Calculated properties

compound, symmetry, method, remark, heat of formation [eV/atom]
L12 Fe3Pt, "Pm-3m, #221", LAK, doubtful: it includes the strain energy of another functional's geometry, -0.18
CoLaSb3, "C2/m, #12", GGA-PBEsol, -, -0.43